Computed values

Formula	Space group	Case	Method	Remark	Result
HfP2	Pnma	r2SCAN structure, axes b < a < c	PBEsol	-	ballistic conductance per area (across the (001) plane) 0.0810 ×10¹⁵ S/m²; ballistic conductance per area (across the (100) plane) 0.155 ×10¹⁵ S/m²; ballistic conductance per area (across the (010) plane) 0.114 ×10¹⁵ S/m²; ballistic conductance per area (across the (110) plane) 0.127 ×10¹⁵ S/m²; ballistic conductance per area (across the (101) plane) 0.138 ×10¹⁵ S/m²; ballistic conductance per area (across the (011) plane) 0.112 ×10¹⁵ S/m²
β1-Cu3Al	Fm-3m	-	TASK	not checked against measurements; the lattice has imaginary phonons at 295 K in one or more functionals	ballistic conductance per area (across the (001) plane) 1.02 ×10¹⁵ S/m²; ballistic conductance per area (across the (110) plane) 1.01 ×10¹⁵ S/m²; ballistic conductance per area (across the (111) plane) 1.07 ×10¹⁵ S/m²; ballistic conductance per area (mean over all planes) 1.04 ×10¹⁵ S/m²
ilmenite AgBiO3	-	DFT-r2SCAN optimised crystal structure	r²SCAN	its Fermi surface is small, so slight doping could change this greatly	ballistic conductance per area (across the (0001) plane) 0.0436 ×10¹⁵ S/m²; ballistic conductance per area (across the (10-10) plane) 0.0386 ×10¹⁵ S/m²; ballistic conductance per area (across the (11-20) plane) 0.0386 ×10¹⁵ S/m²; ballistic conductance per area (across the (10-11) plane) 0.0398 ×10¹⁵ S/m²
ZrCo3B2	R-3m	DFT-r2SCAN optimised crystal structure	PBEsol	-	ballistic conductance per area (across the (0001) plane) 0.598 ×10¹⁵ S/m²; ballistic conductance per area (across the (10-10) plane) 0.300 ×10¹⁵ S/m²; ballistic conductance per area (across the (11-20) plane) 0.300 ×10¹⁵ S/m²; ballistic conductance per area (across the (10-11) plane) 0.470 ×10¹⁵ S/m²
HfCoAs	Pnma	r2SCAN structure, axes b < a < c	r2SCAN+SOC	its Fermi surface is small, so slight doping could change this greatly	ballistic conductance per area (across the (001) plane) 0.0325 ×10¹⁵ S/m²; ballistic conductance per area (across the (100) plane) 0.0305 ×10¹⁵ S/m²; ballistic conductance per area (across the (010) plane) 0.0460 ×10¹⁵ S/m²; ballistic conductance per area (across the (110) plane) 0.0430 ×10¹⁵ S/m²; ballistic conductance per area (across the (101) plane) 0.0343 ×10¹⁵ S/m²; ballistic conductance per area (across the (011) plane) 0.0442 ×10¹⁵ S/m²
YCuP2	P4/nmm	DFT-r2SCAN optimised crystal structure	LAK	-	ballistic conductance per area (across the (001) plane) 0.0847 ×10¹⁵ S/m²; ballistic conductance per area (across the (100) plane) 0.517 ×10¹⁵ S/m²; ballistic conductance per area (across the (110) plane) 0.445 ×10¹⁵ S/m²; ballistic conductance per area (across the (101) plane) 0.484 ×10¹⁵ S/m²; ballistic conductance per area (across the (111) plane) 0.430 ×10¹⁵ S/m²
CaPtCd	Pnma	r²SCAN geometry, b < a < c setting	r2SCAN+SOC	-	ballistic conductance per area (across the (001) plane) 0.384 ×10¹⁵ S/m²; ballistic conductance per area (across the (100) plane) 0.363 ×10¹⁵ S/m²; ballistic conductance per area (across the (010) plane) 0.370 ×10¹⁵ S/m²; ballistic conductance per area (across the (110) plane) 0.400 ×10¹⁵ S/m²; ballistic conductance per area (across the (101) plane) 0.368 ×10¹⁵ S/m²; ballistic conductance per area (across the (011) plane) 0.393 ×10¹⁵ S/m²
PdGa5	I4/mcm	DFT-r2SCAN optimised crystal structure	r²SCAN	-	ballistic conductance per area (across the (001) plane) 0.549 ×10¹⁵ S/m²; ballistic conductance per area (across the (100) plane) 0.287 ×10¹⁵ S/m²; ballistic conductance per area (across the (110) plane) 0.278 ×10¹⁵ S/m²; ballistic conductance per area (across the (101) plane) 0.400 ×10¹⁵ S/m²; ballistic conductance per area (across the (111) plane) 0.366 ×10¹⁵ S/m²